| crystal | symmetry | case | functional | result |
|---|---|---|---|---|
| In2RuLi | #225 | +3% biaxial strain in the (110) plane | SevenNet-0 (machine-learned potential) | E_strain 9.283 meV/atom; average in-plane stress (σ_xx + σ_yy)/2 (tensile > 0) 2.637 GPa |
| Ni3Sb | Pmmn | -1% uniaxial strain along [001] | PET-OMAD-S (machine-learned potential) | E_strain 0.610 meV/atom; uniaxial stress (tension positive) -1.536 GPa |
| Pt3MnO8 | #12 | +1.5% biaxial strain in the (001) plane | MACE-MPA-0 (machine-learned potential) | E_strain 2.709 meV/atom; average in-plane stress (σ_xx + σ_yy)/2 (tensile > 0) 2.291 GPa |
| SnGe2SiO8 | #35 | -2% biaxial strain in the (001) plane | rigid-ion Morse (force field) | E_strain 12.75 meV/atom; average in-plane stress (σ_xx + σ_yy)/2 (tensile > 0) -10.86 GPa |
| CdO | #216 | -1.5% biaxial strain in the (001) plane | DFT (LDA) | E_strain 0.753 meV/atom; average in-plane stress (σ_xx + σ_yy)/2 (tensile > 0) -0.542 GPa |
| ordered Ta0.5Nb0.5C | #187 | +3% uniaxial strain along [11-20] | PET-OMat-S (machine-learned potential) | E_strain 1.886 meV/atom; uniaxial stress (tension positive) 1.939 GPa |
| CuPt-ordered In0.5Ga0.5P | #160 | +1.5% biaxial strain in the (0001) plane | GFN1-xTB (tight binding) | E_strain 4.424 meV/atom; average in-plane stress (σ_xx + σ_yy)/2 (tensile > 0) 1.927 GPa |
| Bi2In2Ni3 | #12 | +2.4% biaxial strain in the (010) plane | MACE-MPA-0 (machine-learned potential) | E_strain 4.822 meV/atom; average in-plane stress (σ_xx + σ_yy)/2 (tensile > 0) 1.494 GPa |